Simulation summary

compound  symmetry  system  functional  remark  result
HfO$_{2}$  Pca2$_{1}$  C$_{\mathrm{O}}$ defect, charge +3, spin 1/2, on the O site with 4 Hf at a mean 2.18 Å, about C1 symmetry, nucleus: C with 2 O at 1.39 Å and 3 Hf at 2.25 to 2.74 Å, part of the defect and with the most spin  PBEsol on HSE06 geometries  the electron may be partly the host's own  ¹³C Fermi contact term a 57.3 MHz; dipolar ¹³C hyperfine coupling constant T (A∥ = a$_{iso}$ + 2T) 57.5 MHz; Voronoi spin population of the atom 0.523 electrons
oxygen vacancy in TiN(001)/a-Ta$_{2}$O$_{5}$/TiN(001) stack with 5.2 extra O atoms per nm²  -  distance to the outermost electrode plane 10.5 Å, interface 1, in am-Ta$_{2}$O$_{5}$, coordination 2 Ta, sheet density 8.6×10¹³ cm⁻²  r2SCAN meta-GGA  one site in one model; a lone defect's would differ; not checked against measurements  ΔE$_{f}$ at the gate-electrode Fermi level, O$_{2}$ molecules as reference 4.19 eV; E$_{scav}$ of this O onto an interior N site of the electrode, that N pushed towards or into the interface (negative = favourable) 4.36 eV; energy cost of moving oxygen from this site into an existing nitrogen vacancy in the electrode (negative when favourable) -0.53 eV; energy to move O from this site to the nearer interface (negative if favorable) 2.70 eV
single-silanol-terminated (101) surface of α-cristobalite SiO$_{2}$ with a hydroxyl density of 4.9 nm⁻²  -  etch step (*O)2SiF2 + H2S(g) → (*O)SiF2(SH) + *OH (H2S breaking the Si-O back bond; once the site has reacted with 1 HF), simulation box with 1.63 nm² in-plane area  HSE06-D3(BJ)//r2SCAN+rVV10  r2SCAN+rVV10 missed its lab check on barriers; a higher saddle may lie on the way  E$_{a}$ (from the adsorbed state) 1.80 eV; ΔE$_{TS}$ vs. isolated reactants 1.30 eV; reverse activation energy 0.89 eV
rocksalt MgO/BeO (001) superlattice  -  1 and 1 cation planes in turn, stress-free, space group P21, pseudocubic axes a ≤ b, single domain at 0 K and fixed strain  r2SCAN+rVV10 with PBEsol's Born charges and ε∞  not checked against measurements; the rock-salt cell is probably only metastable; r2SCAN+rVV10 misses the rise in permittivity seen in real (Be,Mg)O films  orientationally averaged static dielectric constant 7.61; total (electronic + ionic) out-of-plane dielectric constant 7.48; static dielectric constant along a 8.18; ε$_{b}$(0) 7.16; static dielectric constant along c 7.50